Computed values

We ran r2SCAN+rVV10 on the band of the N-C stretch of CH2 bonded to N and Ru (mixed with the N-C stretch of CH3 bonded to N; one mode per cell) at the reacting site after the step NMe2* → MeN=CH2* + H* (earlier: NMe2 is adsorbed alone) on bare Ru(0001) (1.0 nm² cell) (remark: not checked against measurements; the product may have lower forms) and found that its IIR per cell (E ⊥ surface) is 1.4 km/mol.

We ran r2SCAN+rVV10 on the band of the O-H stretch of hydrogen-bonded OH bonded to Si (the highest in wavenumber of 3 such; one mode per cell) at the reacting site after the step O-H* + Si(nPr)(OMe)3 → O-Si(OMe)3* + C3H8 on (101) surface of α-cristobalite SiO2 with 4.9 Q³ silanols/nm² (lateral cell size 1.6 nm²) (remark: not checked against measurements; the product may have lower forms) and found that its IIR per cell (E ⊥ surface) is 11 km/mol.

We ran DFT-PBEsol on the band of the symmetric Ir-O stretch of O bonded to three Ir (one mode per cell) at the reacting site after the step MoO2Cl2 → MoOCl2* + O* on bare Ir(111) (1.0 nm² cell) (remark: not checked against measurements; the product may have lower forms) and found that its IIR per cell (E ⊥ surface) is 1.5 km/mol.

We ran DFT-PBEsol on the band of the rock of NH2 bonded to Si (the lower in wavenumber of 2 such; one mode per cell) at the reacting site after the step N-H* + HfI4 → N-HfI3* + HI on β-Si3N4(0001) surface terminated with 6.0 NH2 and 6.0 NH per nm² (lateral cell size 1.5 nm²) (remark: not checked against measurements; the product may have lower forms) and found that its IIR per cell (E ⊥ surface) is 3.9 km/mol.

When the band of the Si-H stretch of SiH bonded to three Si (one mode per cell) at the reacting site after the step SiH2Cl2(g) → SiHCl2* + H* (at an adatom and the nearest rest atom (bare Si and bare Si)) on clean silicon (111)-2×2 with adatoms (lateral cell size 1.5 nm²) is calculated with DFT-PBEsol (remark: not checked against measurements; the product may have lower forms; rough, from few k-points), the infrared band strength per cell, summed over the two in-plane axes is 0.4 km/mol.

We ran DFT-PBEsol on the band of the Si-O stretch of O bonded to Hf and Si (one mode per cell) at the reacting site after the step O-H* + Si(nPr)Cl3 → O-Si(nPr)Cl2* + HCl on hydroxylated monoclinic HfO2(-111), with 2.3 terminal OH and 2.3 bridging OH per nm² (1.3 nm² cell) (remark: not checked against measurements; the product may have lower forms) and found that its IIR per cell (E ⊥ surface) is 62 km/mol.

We ran DFT-PBEsol on the band of the symmetric C-H stretch of CH3 bonded to Ga (one mode per cell) at the reacting site before the step AlMe2* → AlMe* + Me* (earlier: AlMe3 monomer dissociates at its bond to Me) on bare amorphous InGaZnO4 (1.2 nm² cell) (remark: not checked against measurements; one small patch, and a learned potential made the glass; rough, from few k-points) and found that its infrared band strength per cell, summed over the two in-plane axes is 2.5 km/mol.

When the band of the skeletal bend at Si bonded to three C and three Mo (mixed with the Mo-C stretch of CH3 bonded to Mo and Si; symmetric Mo-Si stretch of Si bonded to three C and three Mo; one mode per cell) at the reacting site after the step SiMe3(NMe2) → SiMe3* + NMe2* on bare Mo(110) surface (lateral cell size 1.1 nm²) is calculated with rev-vdW-DF2 (remark: not checked against measurements; the product may have lower forms), the IIR per cell (E ⊥ surface) is 5.0 km/mol.